Calculated properties

According to r2SCAN+rVV10, one Ne atom on free-standing monolayer h-BN with a single N vacancy (the relaxed defect's two sides differ, and one is called the upper, at the transition state for passing through) has a widening of the opening (mean in-plane move of the nearest atoms away from the guest) of 0.56 Å.